Computed values

An O atom (neighbours Zn at 1.91 Å (which has 4 O), Zn at 1.96 Å (5 O), Zn at 1.99 Å (5 O), Zn at 2.07 Å (4 O)) in amorphous InGaZnO4 (defect-free, quenched sample 6, 1 eV broadening, energy scale calibrated to ZnO's measured peak) was studied in r2SCAN with a full core hole (remark: not checked against measurements; a learned potential made the glass), where its peak cross-section of the O K-edge absorption (1st of 3 peaks) equals 1.14 Mb, its peak cross-section of the O K-edge absorption (2nd of 3 peaks) equals 0.59 Mb and its peak cross-section of the O K-edge absorption (3rd of 3 peaks) equals 0.59 Mb.